Calculated properties

| Formula | Case | Functional | Remark | Result |
|---|---|---|---|---|
| O3≡Si• dangling bond near the SiO2/Si(111) interface | a-SiO2 side of interface 2, d = 4.8 Å | HSE06 | one site in one model; this method missed its lab check | effective correlation energy U_eff at charge state 0 1.95 eV |
| molecular O2 at an interstitial site in a-InGaZnO4 with a reduced density of 4.75 g/cm³ | at a void-edge site hosting molecular O2 (S = 1) at q = 0, neither O coordinated to a metal | r2SCAN | a learned potential made the glass; not checked against measurements, and a related check on crystals missed; one site in one model; in a larger cell the conduction band may take its electrons | correlation energy U including structural relaxation 0.33 eV |
| interstitial O2 in an amorphous In–Ga–Zn oxide with atomic ratio In:Ga:Zn = 1:3:6 | averaged over void-adjacent sites | DD-PBE0 | a learned potential made the glass; not checked against measurements, and a related check on crystals missed | correlation energy U including structural relaxation 0.05 eV |
| oxygen vacancy near the a-Al2O3/a-InGaZn4O7 interface | at a depth of 2.6 Å in amorphous InGaZn4O7 from interface 2, 3-fold coordinated by In | HSE06 | one site in one model; not converged with the cell's size; a lower structure may be missing; this method missed its lab check | effective correlation energy U_eff at charge state +1 -0.02 eV |
| interstitially incorporated O2 molecule in amorphous indium-gallium oxide (In:Ga molar ratio of 2:1) | adjacent to a void, where the charge 0 state is a triplet O2 molecule with one O bound to In (2.62 Å) and one bound to no metal | HSE06 (relaxed in HSE06) | a learned potential made the glass; not checked against measurements, and a related check on crystals missed; one site in one model; the glass itself moved as HSE06 relaxed it | correlation energy U including structural relaxation -0.04 eV |
| H interstitial near where Al2SiO5 meets the (0001) face of GaN | 5.1 Å into the GaN from interface 2, the N face, (000-1), of GaN against Al2SiO5, bonded to 1 Ga + 1 N at charge +1, bonded to 3 Ga at charge -1 | HSE06 | one site in one model; this method missed its lab check | effective correlation energy U_eff at charge state 0 -1.74 eV |
| amorphous indium gallium zinc oxide (In:Ga:Zn = 3:1:2 in atomic ratio) with interstitial oxygen | site that forms a peroxide in charge state 0, with one O bonded to In at 2.12 and 2.20 Å and the other to Zn at 2.03 Å and In at 2.19 and 2.27 Å | HSE06 | a learned potential made the glass; not checked against measurements, and a related check on crystals missed; a single hole may be bound too weakly; one site in one model | correlation energy U including structural relaxation -0.16 eV |
| interstitial C near the interface of SiO2 on the polar faces of 4H-SiC | 6.1 Å into the 4H-SiC from interface 2, the C face, (000-1), of 4H-SiC against SiO2, bonded to 1 C + 2 Si at charge +2, bonded to 4 Si at charge -2 | r2SCAN | one site in one model; a lower state of another sort isn't counted; the same calculation in HSE06 missed its lab check | effective correlation energy U_eff at charge state +1 0.67 eV |
| oxygen vacancy near the a-Al2O3/a-InGa3Zn2O8 interface | at a depth of 4.2 Å in amorphous Al2O3 from interface 1, 4-fold coordinated by Al | HSE06 | one site in one model; a lower structure may be missing; this method missed its lab check | effective correlation energy U_eff at charge state +1 -1.15 eV |
| interstitial O in amorphous Ga-Zn oxide (Ga:Zn = 1:2) | at a site where it rests at charge 0 as a peroxide ion, with O bonded to Ga at 1.95 Å, Zn at 2.07 Å, Zn at 2.25 Å, and O bonded to Zn at 2.07 Å, Zn at 2.09 Å | HSE06 | a learned potential made the glass; not checked against measurements, and a related check on crystals missed; a single hole may be bound too weakly; one site in one model | correlation energy U including structural relaxation -0.25 eV |
| defect of charge +2 consisting of holes self-trapped as a peroxide in an amorphous oxide of indium, gallium and zinc in the atomic ratio 10:1:1 | within a few angstroms of a valence-band-edge oxygen atom, originally with one gallium neighbor at 1.89 Å and indium neighbors at 2.10, 2.25 and 2.38 Å | HSE06 (relaxed in HSE06) | a learned potential made the glass; not checked against measurements, and a related check on crystals missed; one site in one model; includes a lasting rearrangement of the glass | correlation energy U including structural relaxation -0.72 eV |
| N on O's site in amorphous In2O3 | at an O site originally bonded to In at 2.10 Å, In at 2.18 Å, In at 2.21 Å, In at 2.22 Å | HSE06 (relaxed in HSE06) | a learned potential made the glass; not checked against measurements, and a related check on crystals missed; one site in one model | correlation energy U including structural relaxation -0.56 eV |
| a Si vacancy near the interface of HfO2 on Si(001) | 3.1 Å into the Si from interface 1, the upper (001) face of Si against HfO2, at a site bonded to 4 Si | r2SCAN | one site in one model; includes a wider rearrangement of the stack; the carrier is trapped on other atoms nearby; not converged with the cell's size; the same calculation in HSE06 missed its lab check | effective correlation energy U_eff at charge state +1 0.15 eV |
| self-trapped holes (a peroxide at charge +2) in amorphous Ga2O3 | on atoms within a few Å of an O site at the top of the valence band, originally bonded to Ga at 1.84 Å, Ga at 1.92 Å, Ga at 2.11 Å | DD-PBE0 | a learned potential made the glass; not checked against measurements, and a related check on crystals missed; a single hole may be bound too weakly; one site in one model; a lower form of another sort isn't counted | correlation energy U including structural relaxation -1.01 eV |
| self-trapped holes (peroxide, charge state +2) in amorphous Ga-Zn-O (Ga:Zn = 5:1) | within a few Å of a VBM O site, initial bond lengths: O–Ga 1.88 and 1.91 Å, O–Zn 1.92 Å | HSE06 | a learned potential made the glass; not checked against measurements, and a related check on crystals missed; a single hole may be bound too weakly; one site in one model | correlation energy U including structural relaxation -0.78 eV |
| interstitial O in amorphous In-Ga-O with an In/Ga atomic ratio of 1/1 | peroxo site, q = 0 geometry: d(O–Ga) = 1.90 Å, d(O–In) = 2.43 Å, d(O′–In) = 2.12 and 2.14 Å | r2SCAN | a learned potential made the glass; not checked against measurements, and a related check on crystals missed; a single hole may be bound too weakly; one site in one model | correlation energy U including structural relaxation -0.26 eV |
| missing O atom near the interface of a Si2N2O film on Si(001) | at a depth of 1.8 Å in amorphous Si2N2O from interface 2, 2-fold coordinated by Si | r2SCAN | one site in one model; a lower state of another sort isn't counted; the same calculation in HSE06 missed its lab check | effective correlation energy U_eff at charge state +1 0.71 eV |
| interstitial O near the interface of amorphous SiO2 on amorphous InGaZnO4 | 6.2 Å into the amorphous InGaZnO4 from interface 2, bonded to 1 In + 1 O + 1 Zn at charge +2, bonded to 2 Ga + 1 In + 1 Zn at charge -2 | HSE06 | one site in one model; the defect moves or rebonds away from this site; this method missed its lab check | effective correlation energy U_eff at charge state 0 1.32 eV |
| amorphous indium gallium zinc oxide (In:Ga:Zn = 1:3:2 in atomic ratio) with interstitial oxygen | site geometry at q = 0: peroxide, O(1)–Ga 1.96 Å, O(1)–Zn 2.13 Å, O(2)–Ga 1.94, 2.19 Å | r2SCAN | a learned potential made the glass; not checked against measurements, and a related check on crystals missed; a single hole may be bound too weakly; one site in one model | correlation energy U including structural relaxation -0.21 eV |
| interstitial O in amorphous In-Zn-O with an In/Zn atomic ratio of 2/1 | peroxo species when q = 0, r(O–In) = 2.17, 2.18 Å and, for the partner atom, r(O′–In) = 2.14, 2.26 Å | HISS | a learned potential made the glass; not checked against measurements, and a related check on crystals missed; a single hole may be bound too weakly; one site in one model | correlation energy U including structural relaxation -1.11 eV |
| N vacancy close to the Si3N4/GaN interface for the two polar orientations of GaN | 3.4 Å inside the a-Si3N4 layer, measured from interface 1 with the Ga-face (0001) of GaN, site bonded to 3 Si atoms | r2SCAN | one site in one model; the same calculation in HSE06 missed its lab check | effective correlation energy U_eff at charge state 0 0.53 eV |
| interstitial O2 in an amorphous In–Ga–Zn oxide with atomic ratio In:Ga:Zn = 3:2:1 | adjacent to a void, where the charge 0 state is a triplet O2 molecule with one O bound to In (2.39 Å) and one bound to no metal | r2SCAN | a learned potential made the glass; not checked against measurements, and a related check on crystals missed; one site in one model | correlation energy U including structural relaxation 0.16 eV |
| N on O's site in amorphous In-Ga-Zn oxide (In:Ga:Zn = 2:1:2) | at an O site originally bonded to Zn at 1.97 Å, In at 2.04 Å, In at 2.09 Å | r2SCAN | a learned potential made the glass; not checked against measurements, and a related check on crystals missed; a single hole may be bound too weakly; one site in one model; in a larger cell the conduction band may take its electrons | correlation energy U including structural relaxation 0.74 eV |
| oxygen vacancy near the interface of (0001)-oriented GaN with Al2O3 | 3.8 Å inside the a-Al2O3 layer, measured from interface 2 with the N-face (000-1) of GaN, site bonded to 4 Al atoms | r2SCAN | one site in one model; not converged with the cell's size; a lower structure may be missing; the same calculation in HSE06 missed its lab check | effective correlation energy U_eff at charge state +1 -0.38 eV |